- polar orthorhombic (Pca21) Hf0.5Zr0.5O2 with Gd on 6.25% of the cation sites and compensating vacancies on 1.56% of the O sites, (111) film at -2% biaxial strain, one quasi-random Hf15Zr15Gd2O63 cell, lowest unconstrained path found for polarization reversal in 32 formula units: r2SCAN meta-GGA (remark: not checked against measurements) ΔE_sw (switching barrier) 33.8 meV per formula unit